Calculated properties

- Cu(111) (bare) vs. AlN(0001) (top Al atoms: 75% NH$_2$, 25% NH$_3$), initial uptake of HfCl4 after the inhibitor acetylacetone (enol) (100 Pa; a layer with a one-molecule gap in each cell wherever it stays), precursor pressure of 10 Pa: transition-state theory on r2SCAN+rVV10 (no better than guessing on published processes) (remark: this method missed its lab check on sticking probabilities; first steps on ideal surfaces, not a film's selectivity; this approach missed its lab check on selectivity; uptake on Cu(111) may be too high) log10 of the uptake rate on Cu(111) over that on AlN (150 °C) 0.0, log10 of the uptake rate on Cu(111) over that on AlN (250 °C) 0.0, log10 of the uptake rate on Cu(111) over that on AlN (350 °C) 0.2